Crystal	Symmetry	System	Method	Remark	Result
(010) surface of fluorinated β-Ga2O3, 11.6 F atoms/nm²	-	ligand transfer F* + SiBr4 → Br* + SiFBr3, which hands Br to a top Ga atom (originally bonded to 3 F and 2 O), A = 1.37 nm² per surface cell	rev-vdW-DF2//r²SCAN+rVV10	r2SCAN+rVV10 missed its lab check on barriers; the saddle covers only part of the step; the surface is metastable, as it has a lower form	intrinsic activation energy (relative to the adsorbed reactant) 0.65 eV; apparent activation barrier relative to the separated reactants -0.03 eV; activation energy of the reverse reaction, measured from the adsorbed products 1.35 eV; effective activation energy Ea,eff (largest uphill climb from any state to a later one, desorption included) 0.66 eV
dissociation of adsorbed CH3OH into adsorbed CH3O and H on the Al/Sc-terminated Al3Sc(111) surface	-	-	optB88-vdW//rev-vdW-DF2	the same calculation in rev-vdW-DF2 missed its lab check	Ea from the adsorbed reactant 0.59 eV; transition-state energy relative to the gas-phase reactant -0.34 eV
CoAl (cobalt monoaluminide)	Pm-3m	free-standing 0.55 nm diameter [100] nanowire, 6 atoms/cell, cell formula Al3Co3	DFT-PBEsol	its moments gain little, and may vanish with more k-points	density of states at the Fermi level 0.779 states/(eV atom)
In-Ga-Zn oxide (amorphous, 3:1:2 metal atomic ratio)	-	O atom (bonded to 2 In and 1 Ga at 1.91 to 2.10 Å), pristine, quenched model 4	LAK on r²SCAN geometries	such values missed their lab check; a learned potential made the glass	electric quadrupole coupling constant C_Q of the O-17 nucleus 4.74 MHz